crystal; symmetry; case; theory; remark; smallest-magnitude principal value of the ⁸⁹Y hyperfine tensor [MHz]; intermediate-magnitude principal value of the ⁸⁹Y hyperfine tensor [MHz]; ⁸⁹Y principal hyperfine coupling constant (largest in magnitude) [MHz]
monoclinic HfO₂; P2₁/c; complex formed by lanthanum substituting for hafnium and yttrium substituting for hafnium, charge -1, spin 1/2, about C1 symmetry, nucleus: Y with 7 O at 2.15 to 2.46 Å, part of the defect, 2.17 Å from the atom with the most spin; HSE06; "this charge is never the stable one; the isotropic part lacks core polarization"; 6.93; 8.28; 8.83
cubic Y₂O₃; -; aluminum substituting for yttrium, charge -1, spin 1/2, on the Y site with 6 O at a mean 2.28 Å, about C1 symmetry, nucleus: Y with 6 O at 2.22 to 2.47 Å, with the most spin; HSE06; "hardly checked against measurements for such a metal; the orbital term is left out, and may be large; the isotropic part lacks core polarization"; -56.8; -57.6; -66.6